Computed values

zinc(II) oxide; DFT-r2SCAN; highest vibrational frequency at Γ including longitudinal-transverse optical splitting 567 cm^-1; vs experiment: zone-centre LO phonon 590 cm⁻¹ (wurtzite)
huanzalaite (magnesium tungsten oxide); DFT-PBE; highest vibrational frequency at Γ including longitudinal-transverse optical splitting 885 cm^-1
diamond cubic Si [Fd-3m]; vdW-DF3-opt2 (remark: the same as without the splitting, since it has no polar mode); highest vibrational frequency at Γ including longitudinal-transverse optical splitting 507 cm^-1; vs experiment: zone-centre LO phonon 15.69 THz (diamond)
tetragonal barium tungstate; revPBE; highest vibrational frequency at Γ including longitudinal-transverse optical splitting 897 cm^-1
double perovskite barium magnesium tungstate [Fm$\bar{3}$m]; r²SCAN0; highest vibrational frequency at Γ including longitudinal-transverse optical splitting 850 cm^-1
CuFeS2 [I-42d]; rev-vdW-DF2 (remark: the same as without the splitting, since it is a metal in rev-vdW-DF2); highest vibrational frequency at Γ including longitudinal-transverse optical splitting 370 cm^-1
rock-salt europium(II) selenide [Fm$\bar{3}$m]; HSE06+D3; highest vibrational frequency at Γ including longitudinal-transverse optical splitting 185 cm^-1; long-wavelength LO phonon frequency ω$_{LO}$ 185 cm^-1; vs experiment: zone-centre LO phonon 182 cm⁻¹ (cubic, 300 K, IR measurement)
URu2Si2 [I4/mmm]; PBE0 (remark: the same as without the splitting, since it is a metal in PBE0); highest vibrational frequency at Γ including longitudinal-transverse optical splitting 422 cm^-1
orthorhombic NGO; revPBE; highest vibrational frequency at Γ including longitudinal-transverse optical splitting 614 cm^-1
V2GeC [P63/mmc]; PBE+D3 (remark: the same as without the splitting, since it is a metal in PBE+D3); highest vibrational frequency at Γ including longitudinal-transverse optical splitting 696 cm^-1
indium(III) antimonide; DFT-HSE06; highest vibrational frequency at Γ including longitudinal-transverse optical splitting 189 cm^-1; long-wavelength LO phonon frequency ω$_{LO}$ 189 cm^-1; vs experiment: zone-centre LO phonon 193 cm⁻¹ (zincblende)
wurtzite cadmium sulphide; r²SCAN+rVV10, harmonic; highest vibrational frequency at Γ including longitudinal-transverse optical splitting 300 cm^-1; vs experiment: zone-centre LO phonon 305 cm⁻¹
sodium trititanate [P2$_1$/m]; B3LYP; highest vibrational frequency at Γ including longitudinal-transverse optical splitting 955 cm^-1
scheelite-type barium molybdate [I4$_1$/a]; DFT-PBEsol; highest vibrational frequency at Γ including longitudinal-transverse optical splitting 899 cm^-1
gallium(III) phosphide; revPBE; highest vibrational frequency at Γ including longitudinal-transverse optical splitting 375 cm^-1; long-wavelength LO phonon frequency ω$_{LO}$ 375 cm^-1; vs experiment: zone-centre LO phonon 402 cm⁻¹ (zincblende, 298 K)
CoTiO3 [R-3]; revPBE; highest vibrational frequency at Γ including longitudinal-transverse optical splitting 663 cm^-1
cadmium(II) chloride [R$\bar{3}$m]; revPBE (remark: it relaxed far from the starting structure); highest vibrational frequency at Γ including longitudinal-transverse optical splitting 213 cm^-1
honeycomb lithium iridate; DFT-HSE06; highest vibrational frequency at Γ including longitudinal-transverse optical splitting 679 cm^-1
cubic chromium mononitride; DFT (LDA) (remark: the same as without the splitting, since it is a metal in LDA); highest vibrational frequency at Γ including longitudinal-transverse optical splitting 322 cm^-1
rock-salt CaS [Fm-3m]; PBE+D3; highest vibrational frequency at Γ including longitudinal-transverse optical splitting 350 cm^-1; long-wavelength LO phonon frequency ω$_{LO}$ 350 cm^-1; vs experiment: zone-centre LO phonon 342 cm⁻¹
aluminum nitride [F$\bar{4}$3m]; revPBE; highest vibrational frequency at Γ including longitudinal-transverse optical splitting 859 cm^-1; long-wavelength LO phonon frequency ω$_{LO}$ 859 cm^-1; vs experiment: zone-centre LO phonon 902 cm⁻¹ (zincblende)
LiV3O8 [P21/m]; r²SCAN0; highest vibrational frequency at Γ including longitudinal-transverse optical splitting 1140 cm^-1
rock-salt niobium monocarbide; HSEsol (remark: the same as without the splitting, since it is a metal in HSEsol); highest vibrational frequency at Γ including longitudinal-transverse optical splitting 562 cm^-1
B2 cesium iodide; RPBE; highest vibrational frequency at Γ including longitudinal-transverse optical splitting 70.9 cm^-1; long-wavelength LO phonon frequency ω$_{LO}$ 70.9 cm^-1; vs experiment: zone-centre LO phonon 85 cm⁻¹ (CsCl type, infrared reflectivity oscillator fit)